Calculated properties

Compound  Space group  System  Functional  Lowest Γ-point phonon frequency excluding acoustic modes (imaginary reported as negative) [cm^-1]
Ag2ZnGeSe2Te2  C2  -  DFT-LDA  37.20
Li<sub>5</sub>Mg  P-62m  -  HSE06 hybrid DFT  125.0
L21 AlCu<sub>2</sub>Ti  -  -  PET-OMat-S (machine-learned potential)  140.7
CoRbF<sub>6</sub>  R-3m  on the lattice of RbIrF6  DFT (PBEsol)  14.40
ordered In<sub>0.5</sub>Ga<sub>0.5</sub>BiO<sub>4</sub>  P-1  -  MACE-MPA-0 (machine-learned potential)  80.78
SrHg2Mg2  I4/mmm  -  r2SCAN meta-GGA  49.48
AgCuNiSnTe4  I-4  -  MACE-MPA-0 (machine-learned potential)  46.26
Ga<sub>3</sub>AgSc<sub>2</sub>  Pmm2  at 16 GPa  DFT (PBEsol)  87.32